Calculated properties

[r2SCAN] zinc-blende SiGe [F-43m], Ni on Si's site, an ordered alloy, net spin 1 μB at charge -1 and 2 μB at charge -2 (remark: the spin is unsure; such values missed their lab check): Franck–Condon shift dFC in charge state -1, from the geometry of charge state -2 = 0.06 eV, Huang–Rhys S of the final charge state -1 after a vertical transition at the geometry of charge state -2 = 4.2, ħω_eff, charge state q = -1, along the -1/-2 configuration coordinate = 14 meV, Franck–Condon shift dFC in charge state -2, from the geometry of charge state -1 = 0.08 eV, Huang–Rhys S of the final charge state -2 after a vertical transition at the geometry of charge state -1 = 5.5, ħω_eff, charge state q = -2, along the -1/-2 configuration coordinate = 14 meV
[LAK on r²SCAN geometries] amorphous multicomponent oxide with In, Ga and Zn cations in a mole ratio of 10:1:1, O atom (bonded to 4 In; 3.66 Å from the defect) at interstitial H (charge -1; as a hydroxyl; nearest metals Ga at 2.4 Å, In at 2.4 Å, Zn at 2.6 Å, In at 2.8 Å and In at 3.1 Å) (remark: such values missed their lab check; a learned potential made the glass; metals trap two of the electrons, and in HSE06 such forms are almost never as stable as charge +1; includes a lasting rearrangement of the glass): oxygen-17 quadrupolar coupling C_Q = 2.53 MHz
[r2SCAN] a-In-Ga-O (cation ratio In:Ga = 1:2), nearest metal to an H on metal at an O vacancy holding one H (charge -1; with two electrons trapped on metals) (remark: such values missed their lab check; a learned potential made the glass; some sites may ionize in a larger cell; most sites are probably less stable than at charge +1): mean absolute ⁷¹Ga quadrupolar coupling constant C_Q over 4 sites where that atom is Ga = 23.3 MHz, smallest absolute ⁷¹Ga NQCC (C_Q) across 4 sites where that atom is Ga = 13.6 MHz, maximum magnitude of C_Q(⁷¹Ga) over 4 such Ga sites = 35.8 MHz, 1σ spread in the absolute ⁷¹Ga quadrupole coupling constant C_Q across 4 sites where the atom is Ga = 9.3 MHz
[ωB97M-V//ωB97X-D3(BJ)] gas-phase dissociative electron attachment e⁻ + triaz → (CH3)2CHNN⁻ (as loosely held pieces) + NiPr, parent molecule: the neutral radical of the 1,3-diisopropyltriazenido ligand (remark: not checked against measurements): thermochemical threshold at 0 K = 1.04 eV